DFT results

## ZrCuGaGe in P4/nmm
r²SCAN results
density of states N(E) averaged over approximately E_F ± 0.4 eV: 0.463 states/eV per atom

## Sc3MnAl3Si2 in P31m, no. 157, neutral vacant Sc site (VSc), 27 atoms per supercell
r2SCAN+rVV10 results
remark: not the ground state
density of states N(E) averaged over approximately E_F ± 0.4 eV: 0.409 states/eV per atom
spin polarization around the Fermi energy: -36.37 %
maximum atom-resolved spin moment: 3.202 Bohr magnetons

## Ca2Pd3Au in R-3m, no. 166, neutral C interstitial (C_i), 24 atoms per supercell
vdW-DF2 results
density of states N(E) averaged over approximately E_F ± 0.4 eV: 0.384 states/eV per atom

## Pt2PdNi4 in R3m, no. 160, substitutional Al on the Ni site (AlNi) (next to 9 Ni and 3 Pd), Al doping level: 6.25%
PBEsol results
density of states N(E) averaged over approximately E_F ± 0.4 eV: 1.394 states/eV per atom
spin polarization around the Fermi energy: -49.42 %
net spin magnetic moment per cell: 12.13 Bohr magnetons
maximum atom-resolved spin moment: 0.799 Bohr magnetons

## V3C2Si in P6_3/mmc, no. 194, substitutional As on the Si site (As_Si), 1 out of 8
mBEEF results
density of states N(E) averaged over approximately E_F ± 0.4 eV: 0.678 states/eV per atom

## Ti3Te5 in P-1, no. 2, substitutional S on the Te site (STe) (site 4 of 5), 1 out of 20
r²SCAN results
density of states N(E) averaged over approximately E_F ± 0.4 eV: 0.673 states/eV per atom

## Hf3Rh3Ni2B in P-62m, no. 189, neutral Hf on the Rh site (HfRh), 27 atoms per supercell
r²SCAN results
density of states N(E) averaged over approximately E_F ± 0.4 eV: 0.403 states/eV per atom

## Hf2Ti3C4 in C2/m, no. 12, substitutional O on the C site (OC) (next to 1 Hf and 5 Ti), 1 out of 12
HSE06 results
density of states N(E) averaged over approximately E_F ± 0.4 eV: 0.238 states/eV per atom

## Li2BaCd2SiGe in C2/m, no. 12
OFR2 results
density of states N(E) averaged over approximately E_F ± 0.4 eV: 0.244 states/eV per atom

## Ba3Co4Ge4 in I-43m, neutral Ba vacancy, 33-atom cell
SOGGA results
density of states N(E) averaged over approximately E_F ± 0.4 eV: 0.885 states/eV per atom

## Hf3Ti2W3C4 in P3m1, no. 156, neutral vacant W site (VW) (site 3 of 3), 48 atoms per supercell
r2SCAN+SOC results
density of states N(E) averaged over approximately E_F ± 0.4 eV: 0.674 states/eV per atom

## Mg3Y3PdCuGa in P-6, no. 174
r²SCAN results
density of states N(E) averaged over approximately E_F ± 0.4 eV: 0.676 states/eV per atom

## HoMn2Si2 in I4/mmm
PBEsol results
density of states N(E) averaged over approximately E_F ± 0.4 eV: 1.411 states/eV per atom
spin polarization around the Fermi energy: -61.70 %
maximum atom-resolved spin moment: 3.681 Bohr magnetons

## Zr3Al2 in P4_2/mnm, no. 136, substitutional Ti on the Zr site (TiZr) (site 2 of 3), 1 out of 24
HSE06 results
density of states N(E) averaged over approximately E_F ± 0.4 eV: 0.741 states/eV per atom

## Fr2CrSe2 in Ibam, no. 72, substitutional Li on the Cr site (LiCr), 1 out of 6
r²SCAN results
density of states N(E) averaged over approximately E_F ± 0.4 eV: 0.355 states/eV per atom
spin polarization around the Fermi energy: 100 %
net spin magnetic moment per cell: 19 Bohr magnetons
maximum atom-resolved spin moment: 3.689 Bohr magnetons

## SrNi2Ge in P6_3/mmc, no. 194
vdW-DF-cx results
density of states N(E) averaged over approximately E_F ± 0.4 eV: 0.625 states/eV per atom

## Mg4Pd9AuP4 in Cmmm, no. 65, pair in the middle configuration
PBEsol results
density of states N(E) averaged over approximately E_F ± 0.4 eV: 0.260 states/eV per atom

## HfTa2WC4 in R3m
r²SCAN results
density of states N(E) averaged over approximately E_F ± 0.4 eV: 0.291 states/eV per atom

## CaTi2Ir3 in P4/mmm, no. 123, neutral vacant Ca site (VCa), 54 atoms per supercell
r²SCAN results
density of states N(E) averaged over approximately E_F ± 0.4 eV: 0.488 states/eV per atom

## AISe in R-3m, no. 166, substitutional Bi on the Se site (BiSe), Bi doping level: 3.85%
r²SCAN results
density of states N(E) averaged over approximately E_F ± 0.4 eV: 0.271 states/eV per atom

## CaCu6Ge2 in P4/mmm
HSE06 results
density of states N(E) averaged over approximately E_F ± 0.4 eV: 0.226 states/eV per atom

## SrAlSi2 in P-3m1, no. 164
PBEsol results
density of states N(E) averaged over approximately E_F ± 0.4 eV: 0.230 states/eV per atom
shear modulus (VRH average): 35.02 GPa
isotropic Young's modulus in the Voigt–Reuss–Hill (VRH) scheme: 87.74 GPa
C11: 119.5 GPa
C12: 48.79 GPa
C13: 31.79 GPa

## FeAl6Ge2 in P31m, no. 157
PBEsol results
remark: doubtful
density of states N(E) averaged over approximately E_F ± 0.4 eV: 0.304 states/eV per atom

## Ti3Pd4 in R-3, no. 148
LDA results
density of states N(E) averaged over approximately E_F ± 0.4 eV: 1.135 states/eV per atom

## YRh4NiGa2 in P4/mmm, neutral Ga-on-Y antisite, 32-atom cell
PBEsol results
density of states N(E) averaged over approximately E_F ± 0.4 eV: 0.727 states/eV per atom
spin polarization around the Fermi energy: -27.71 %
net spin magnetic moment per cell: 5.18 Bohr magnetons
maximum atom-resolved spin moment: 0.681 Bohr magnetons

## Ba2Pd6BSb in C2/m, no. 12, neutral B on the Pd site (BPd), 30 atoms per supercell
r²SCAN results
density of states N(E) averaged over approximately E_F ± 0.4 eV: 0.438 states/eV per atom

## Ni9SiSb2 in P4/mmm, no. 123, neutral Sb on the Si site (SbSi), 48 atoms per supercell
r2SCAN+rVV10 results
density of states N(E) averaged over approximately E_F ± 0.4 eV: 0.672 states/eV per atom

## TiNb14Al in P4/mmm
r2SCAN+SOC results
density of states N(E) averaged over approximately E_F ± 0.4 eV: 1.182 states/eV per atom

## MgSc2In in Cmcm, no. 63
r²SCAN results
density of states N(E) averaged over approximately E_F ± 0.4 eV: 0.722 states/eV per atom

## hexagonal zirconium(II) oxide in P-62m, no. 189
PBEsol results
density of states N(E) averaged over approximately E_F ± 0.4 eV: 0.107 states/eV per atom

## Mn5Si3-type Zr5Si3, substitutional Li on the Si site (LiSi), 1 out of 12
r²SCAN results
density of states N(E) averaged over approximately E_F ± 0.4 eV: 0.565 states/eV per atom

## MgAg4Al2 in R-3m, no. 166
r²SCAN results
density of states N(E) averaged over approximately E_F ± 0.4 eV: 0.263 states/eV per atom